{"formula": "3C-silicon carbide", "case": "W-on-Si substitution, 3C polytype, charge +1, spin 1/2, about D2d symmetry, nucleus: C with 3 Si at 1.89 to 1.91 Å and 1 W at 1.99 Å, 1.99 Å from the atom with the most spin, mean of 4 alike", "xc": "HSE", "A_iso(¹³C) [MHz]": -14.9, "¹³C anisotropic hyperfine parameter b (A∥ = a + 2b) [MHz]": 1.56, "atomic spin population (Voronoi partitioning) [electrons]": 0.023, "integrated s spin density inside the atomic PAW sphere [electrons]": -0.002, "local p-channel spin population (PAW-sphere projection) [electrons]": -0.008}